optB88-vdW on rev-vdW-DF2 geometries gives an ordered monolayer of the thiol C4H10S (R-SH → RS* + ½ H2, R = butyl) on bare Cu(111) substrate (molecules packed at 3.64 per nm², 1 to a cell) (remark: this kind of calculation missed its lab check; without the metal adatoms that real thiolates bind; such changes were mostly too negative; noisy by about 0.05 eV) a WF shift vs. uncoated substrate of -0.95 eV.